{"compound": "monoclinic Sr2Pt2Bi", "space_group": "C2/c", "method": "r²SCAN+rVV10", "Vzz at the Pt nucleus [×10²¹ V/m²]": 30.7, "Pt quadrupolar asymmetry parameter ηQ": 0.57}